Simulation summary

CoCuAl (I4mm), +1.5% uniaxial strain along [100] by WC -> mean density of states in a window of roughly ±0.2 eV centred on EF 0.477 states/eV per atom, Fermi-surface average of vF 3.896 10⁵ m/s